- Ru (10-10), bare, reaction MoCl5 → MoCl4* + Cl* at a full inhibitor layer of aniline (bound by aniline → C6H6N* + ½ H2; 3.3 per nm²), less one molecule per cell,, 0.92 nm² supercell, gas pressure 10 Pa: transition-state theory on optB88-vdW//r2SCAN+rVV10 (remark: not checked against measurements; its electronic state is in doubt; r2SCAN+rVV10's magnetism here may be an artefact; the inhibitors move aside, over an unknown barrier; the product can fall back, so it assumes a further step that takes 1 s; with estimated vibrations) base-10 logarithm of the per-site net rate in s⁻¹ at 250 °C, assuming no competing reactions 0.8, base-10 logarithm of the per-site net rate in s⁻¹ at 400 °C, assuming no competing reactions 0.6, base-10 logarithm of the per-site net rate in s⁻¹ at 550 °C, assuming no competing reactions 0.5
- Cl/NH-terminated β-Si3N4(0001) (6.0 Cl nm⁻², 6.0 NH nm⁻²), RuO4 adsorbed, 1.50 nm² supercell: r2SCAN+rVV10 shortest oxygen–chlorine distance, from the molecule to the surface 3.18 Å, q_Bader of the adsorbed molecule -0.03 e
- bare W(110), reaction Mo(NMe2)4 → C8H23MoN4* + H* (by C-H scission; Mo(NMe2)4 = tetrakis(dimethylamido)molybdenum) at a full inhibitor layer of aniline (bound by aniline → C6H6N* + ½ H2; 2.7 per nm²), 1.48 nm² cell, gas at 10 Pa: transition-state theory on rev-vdW-DF2//r2SCAN+rVV10 (remark: not checked against measurements; the inhibitors move aside, over an unknown barrier; with estimated vibrations) Arrhenius activation energy referenced to the adsorbed state at 250 °C 0.95 eV, log10(k/s⁻¹) from the adsorbed state at 250 °C -0.5, log10(k_rev/s⁻¹) at 250 °C 7.0, log10 of the probability of reaction per gas-surface collision at 250 °C -13.4
- dehydrated amorphous SiO2 with 1.4 free OH groups per nm² and strained, exposed Si atoms, reaction HfCl4 → HfCl3* + Cl* at a full inhibitor layer of (dimethylamino)trimethylsilane (bound by SiMe3(NMe2) → SiC3H9* + C2H6N*; 0.7 per nm²), 1.45 nm² supercell, gas pressure 10 Pa: transition-state theory on r2SCAN+rVV10 (remark: not checked against measurements; one patch of a glass that a learned potential made; the product can fall back, so it assumes a further step that takes 1 s; the slab has a lower form; with estimated vibrations) base-10 logarithm of the per-site net rate in s⁻¹ at 150 °C, assuming no competing reactions 0.0, base-10 logarithm of the per-site net rate in s⁻¹ at 250 °C, assuming no competing reactions -0.5, base-10 logarithm of the per-site net rate in s⁻¹ at 350 °C, assuming no competing reactions -2.1
- amorphous HfO2 with 6.7 OH per nm², reaction O-[C3H9Si]* + InMe3 → O-InMe2* + [C3H9Si]Me (InMe3 = trimethylindium) at a full inhibitor layer of (dimethylamino)trimethylsilane (bound by SiMe3(NMe2) + H* → SiC3H9* + C2H7N; 2.5 per nm²), 1.19 nm² cell, gas at 10 Pa: transition-state theory on optB88-vdW//r2SCAN+rVV10 (remark: not checked against measurements; from a constrained structure, not a true saddle; one patch of a glass that a learned potential made; with estimated vibrations) base-10 logarithm of the per-site net rate in s⁻¹ at 150 °C, assuming no competing reactions -15.8, base-10 logarithm of the per-site net rate in s⁻¹ at 250 °C, assuming no competing reactions -13.5, base-10 logarithm of the per-site net rate in s⁻¹ at 350 °C, assuming no competing reactions -11.9
- wz-CoO(0001) with 5.7 bridging OH nm⁻², as a model of the native oxide on cobalt, reaction O-H* + Hf(NMe2)4 → O-Hf(NMe2)3* + HNMe2 (Hf(NMe2)4 = tetrakis(dimethylamido)hafnium) at a full inhibitor layer of butylphosphonic acid (bound by BuPO3H2 → PC4H10O3* + H*; 2.8 per nm²), 1.40 nm² supercell: rev-vdW-DF2//r2SCAN+rVV10 (remark: not checked against measurements; a surface atom is drawn up, over an unknown barrier; an unconfirmed saddle; other bonds change too; the true top may be higher; this method nearly closes the oxide's gap) transition-state energy referenced to the reactants at infinite separation -0.96 eV, ETS − EIS, with the adsorbed state as initial state (IS) -0.09 eV
- Si0.5Ge0.5(100)-(2×1), with one H on each dimer atom, reaction Si-H* + MoCl5 → Si-Cl* + MoHCl4, 1.22 nm² cell, gas at 10 Pa: transition-state theory on rev-vdW-DF2//r2SCAN+rVV10 (remark: this method missed its lab check on sticking probabilities; one random arrangement of the alloy; the saddle may be that of another motion; with estimated vibrations) base-10 logarithm of the per-site net rate in s⁻¹ at 150 °C, assuming no competing reactions 1.2, base-10 logarithm of the per-site net rate in s⁻¹ at 250 °C, assuming no competing reactions 0.9, base-10 logarithm of the per-site net rate in s⁻¹ at 350 °C, assuming no competing reactions 0.7, base-10 logarithm of the per-site net rate in s⁻¹ at 450 °C, assuming no competing reactions 0.5
- Mo (110), bare, reaction CH3O3S* → CH3O2S* + O* at a full inhibitor layer of methanesulfonic acid (bound by MeSO3H → CH3SO3* + ½ H2; 5.9 per nm²), 1.54 nm² supercell: RPBE//r2SCAN+rVV10 (remark: r2SCAN+rVV10 missed its lab check on layers' densities and losses; the products may lie far above their lowest places) reaction energy with products adsorbed 0.42 eV